First-principles data

Compound; Symmetry; Method; Energy relative to the P63/mmc (form 1) phase [meV atom⁻¹]
niobium mononitride; P63mc, no. 186; SevenNet-l3i5 (machine-learned potential); 175.2